Within B3LYP-D4/C-PCM, the first transition state in the aqueous oxidation of the Ge-H bond of GeF3-H by H2O2 (3 further explicit waters, etchant at 1 mol/L, multistep oxidation; at this point: 2 Ge-O bonds form) is found to have a distance between the central Ge and the leaving H of 1.518 Å, an imaginary-mode frequency ν_i (magnitude) of 95 cm-1, a germanium–oxygen separation along the forming bond of 2.590 Å and a ∠(forming bond, bond to LG) of 178 deg.

An O atom (bonded to 4 Zn; 3.86 Å from the defect) at interstitial H (charge +1; as a hydroxyl; nearest metals Zn at 2.4 Å, Zn at 2.6 Å, Zn at 2.6 Å, Zn at 2.6 Å and Zn at 2.7 Å) in gallium zinc oxide (amorphous, 1 Ga per 5 Zn) was studied in HSE06 on r2SCAN geometries (remark: such values missed their lab check; a learned potential made the glass), where its ¹⁷O QCC (C_Q) equals 2.77 MHz.

An O atom (bonded to 1 In and 2 Ga; 3.65 Å from the defect) at interstitial H (charge -1; as H on metal; nearest metals Ga at 1.8 Å, In at 2.0 Å, Ga at 2.8 Å, Ga at 3.0 Å and Ga at 3.2 Å) in amorphous In-Ga-Zn oxide (In:Ga:Zn = 2:3:1) was studied in LAK on r2SCAN geometries (remark: such values missed their lab check; a learned potential made the glass; usually not the lowest form at this charge), where its ¹⁷O QCC (C_Q) equals 5.66 MHz.

Within LDA, monoclinic P21/c HfO2 with 9.38% cation-site Pb doping and 4.69% of O sites vacant for charge compensation (cell and ions relaxed to zero stress, single Hf29Pb3O61 SQS cell) (remark: not checked against measurements) is found to have a mean high-frequency relative permittivity of 5.29.

The ligand transfer F* + BCl3 → Cl* + BFCl2, which hands Cl to a top Al atom (originally bonded to 6 F; already with 2 Cl in place of as many F) on six-coordinate site of α-AlF3(01-12) (1.92 nm² surface cell) was studied in RPBE//r2SCAN+rVV10 (remark: not checked against measurements; the product has a lower form), where its reaction energy from the separated reactants to the separated products equals 1.41 eV and its E_des of the gaseous product equals -0.62 eV.

Within ωB97M-V//ωB97X-D3(BJ), the EI fragmentation MoO2(OH)2 + e⁻ → [OH]⁺ + MoO2(OH) + 2e⁻ (gas phase) (remark: not checked against measurements) is found to have a thermochemical reaction threshold ΔE(0 K) of 17.50 eV.

Within PBEsol, grain boundary diffusion of Pd along the Σ7 (321)[-111] symmetric tilt boundary in fcc Au (remark: the same calculation in r2SCAN missed its lab check; may depend on the cell's width) is found to have a Pd–V pair migration energy along [1-45] (Au sites) of 0.81 eV and a barrier to palladium migration by an interstitial or interstitialcy mechanism along [-111] of 0.76 eV.

A full inhibitor layer of 3-hexyne (bound by hexyne + H* → C6H11*) on hydroxylated m-ZrO2(-111) with 4.5 × 10¹⁴ bridging OH/cm² (surface cell area 1.33 nm², 3.0 molecules nm⁻²) was studied in optB88-vdW//r2SCAN+rVV10 (remark: r2SCAN+rVV10 missed its lab check on layers' densities and losses; sensitive to the site; this layer may not form), where its mean reaction energy per molecule equals -1.95 eV and its reaction energy for refilling the vacancy left by the most weakly bound molecule equals -2.03 eV.

Within HSE06 (partly with r2SCAN force constants) + T-matrix and Boltzmann transport, an Er dopant on an In site in InP (indium phosphide) (1 × 10²⁰ neutral defects per cubic centimeter) (remark: the same calculation in r2SCAN missed its lab check) is found to have a κ_L reduction at room temperature of 61 % and a 300 K thermal resistivity rise due to defects of 22 m K/kW.

Within ωB97X-D3(BJ), the transition state of the gas-phase reaction Ru(chd)(CO)2 + HOSiH2OSiH2OH → RuH(OSiH2OSiH2OH)(chd)(CO)2 (singlet path; second reactant: a molecular model of a pair of neighbouring silanols; surface modeled: silica; chd: 1,3-cyclohexadiene) is found to have an absolute frequency of the imaginary mode of 1219 cm-1 and a net Hirshfeld charge on the first reactant moiety of 0.29 e.

the surface reaction Ta(CH3)3Cl2(ads) + Al(CH3)2Cl(ads) → Ta(CH3)3Cl(ads) + Al(CH3)2Cl2(ads) on Al-terminated Al3Ta(110) was studied in harmonic transition-state theory on rev-vdW-DF2 (remark: this method missed its lab check on barriers; an adsorbed state has a lower form, perhaps behind a barrier; only an estimate, as no saddle converged; further bonds break past the saddle), where its log10 of the site-normalized forward rate constant in s⁻¹ at unit coverages, 200 °C equals 2.4, its log10 of the site-normalized forward rate constant in s⁻¹ at unit coverages, 300 °C equals 4.3 and its log10 of the site-normalized forward rate constant in s⁻¹ at unit coverages, 400 °C equals 5.6.

Within PBE0-D3(BJ)/SMD//B3LYP-D4 with no outer waters, the aqueous-phase ligand substitution [Co(H2O)6]²⁺ + H2P2O7²⁻ → [Co(H2P2O7)(H2O)4] + 2 H2O (ligand, in any protonation state: pyrophosphate) (remark: the same calculation in ωB97M-V/SMD missed its lab check; the method's mean absolute error on like measurements is 8.8 log units) is found to have a log₁₀ K_bind (25 °C) of 13.1.